Calculated properties

formula; system; method; remark; solution energy at the most stable site (per atom, from diamond) [eV]
single C atom inserted into amorphous TiSi; in one cell, at the most stable site, with nearby atoms Si 1.88, Ti 2.10, Ti 2.12, Ti 2.12, Ti 2.15, Ti 2.17 Å away, without zero-point energy; r2SCAN meta-GGA; "not checked against measurements; a learned potential made the glass"; -0.92